r²SCAN+rVV10 predicts that an isolated slab with 6 metal-atom layers built from bulk P21/c HfO₂ in the (100) orientation (pristine surfaces, ε_biaxial = +3%) (remark: not checked against measurements) has an average bond length in cation layer 1 from the surface (averaged over both surfaces) of 2.075 Å, an average bond length in cation layer 2 from the surface (averaged over both surfaces) of 2.138 Å and an average bond length in cation layer 3 from the surface (averaged over both surfaces) of 2.143 Å.